We ran DFT-r2SCAN on CuTaO3 (R-3) and found that its average Bader volume per Cu atom is 11.7 Å3, its average Bader volume per Ta atom is 9.3 Å3 and its average Bader volume per O atom is 12.3 Å3.

When RbGaGeSe3 (Cmcm) is calculated with r2SCAN+rVV10, the average Bader volume per Rb atom is 28.2 Å3, the average Bader volume per Ga atom is 14.1 Å3, the average Bader volume per Ge atom is 17.5 Å3 and the average Bader volume per Se atom is 34.7 Å3.

When CdTiO3 (Pna2_1) is calculated with DFT-r2SCAN, the average Bader volume per Cd atom is 13.4 Å3, the average Bader volume per Ti atom is 6.8 Å3 and the average Bader volume per O atom is 11.7 Å3.

When Tl2MnF6 (Fm-3m) is calculated with r2SCAN+U, the average Bader volume per Tl atom is 27.9 Å3, the average Bader volume per Mn atom is 6.1 Å3 and the average Bader volume per F atom is 14.6 Å3.